Simulation summary

tetraiodomethane in I-42m, ε_[110] = +0.8%, uniaxial by LDA → V/N 32.8 Å^3/atom
Ca2BiInS5 in Cmc21, at a pressure of 6 GPa by r2SCAN → direction-averaged hole mass m_h (harmonic mean) 0.648 mₑ
BeCu2SiSe4 in Pmm2 by r2SCAN → density 5.024 g/cc, ⟨d_NN⟩ 2.296 Å
Hf5Ir4Co in P4/mmm by HSE12s (remark: not the ground state) → total magnetic moment per atom 0.18 Bohr magnetons per atom
Sn3S2Te4 in P3m1, constrained to the Zr3S2Te4 lattice by r2SCAN+D3(BJ) → ⟨d_NN⟩ 2.784 Å, average first-shell bond length around the Sn site 2.775 Å
TaHf7N4 in P3m1 by HSE06 → formation energy from the elements -1.26 eV atom⁻¹
Cr3Rh4 in I4/mmm by PET-OMat-S (machine-learned potential) → formation energy from the elements -0.04 eV atom⁻¹
tungstic oxide in P-421m, ε_[001] = -2.4%, uniaxial by optB88-vdW (remark: doubtful: the cell's symmetry or starting geometry may have kept it from a lower structure) → calculated minimum direct energy gap 1.456 eV [lab value: unstrained WO3 (P21/c): smallest direct gap = 3.5 eV (direct optical gap, photoelectrochemical)]
SrLaVO4 in Fmm2 by HSE06 → total magnetic moment per atom 0.29 Bohr magnetons per atom
SrCrO2 in P4/mmm by PET-OMat-S (machine-learned potential) (remark: not the ground state) → V/N 14.4 Å^3/atom
Fe3Co2Ni7 in C2, under biaxial strain of +1% in the (001) plane by PET-OMat-S (machine-learned potential) → strain energy E_s 2.686 meV per atom, mean in-plane stress σ_∥ (positive = tensile) 3.835 GPa
ErOs2 in Fd-3m by PET-OMat-S (machine-learned potential) → softest optical mode frequency at q = 0 (negative if unstable) 46.43 cm-1
MgCdSeTe in R3m, -2% biaxial strain in the (10-10) plane by PBEsol (remark: without LO-TO splitting) → highest-frequency Γ mode without LO–TO splitting 254 cm-1
Ruddlesden–Popper Li2SrNb2O7 in I4/mmm, under biaxial strain of +0.5% in the (001) plane by GW (G0W0@PBE) → calculated band-gap energy 3.00 eV
PtTa2Te6 in C2/m by LDA (remark: doubtful: it includes the strain energy of another functional's geometry) → formation energy from the elements -0.36 eV atom⁻¹
Pb2CuO2ClBr in I4mm by PBEsol+D3(BJ) → electronic DOS in a window of about ±0.2 eV centered on the Fermi energy 0.164 states/eV per atom
TiSi2O6 in C2 by PBEsol (remark: doubtful) → conduction-band effective mass 5.58 mₑ
Sc3Rh2Pt in P4/mmm, under biaxial strain of -2% in the (001) plane by HISS (remark: doubtful: the k-mesh, or the interpolation on it, may be too coarse) → electronic DOS in a window of about ±0.2 eV centered on the Fermi energy 0.328 states/eV per atom, strain energy E_s 14.20 meV per atom, mean in-plane stress σ_∥ (positive = tensile) -6.774 GPa
Sr3WS6 in C2/m by r2SCAN → density 4.126 g/cc, ⟨d_NN⟩ 2.557 Å, a 11.93 Å, lattice parameter b 7.062 Å, lattice constant c 7.231 Å, β (conventional cell) 122.4 deg
Ba3ScAlO6 in Cmcm by r2SCAN → V/N 15.7 Å^3/atom
Sr6TaS8 in Fm-3m by LAK (remark: doubtful: it includes the strain energy of another functional's geometry) → formation energy from the elements -2.15 eV atom⁻¹
CaSnCl4 in C2/m, under biaxial strain of +1.2% in the (100) plane by RS-DDH → calculated minimum direct energy gap 4.791 eV
Ag2CdSiS2Se2 in C2, ε_[010] = -1.6%, uniaxial by HSE06 → calculated minimum direct energy gap 1.865 eV, direction-averaged hole mass m_h (harmonic mean) 0.983 mₑ, strain energy E_s 0.655 meV per atom, σ_uniaxial (tensile > 0) -0.506 GPa
titanium in Pm-3n by PBEsol → total magnetic moment per atom 0.32 Bohr magnetons per atom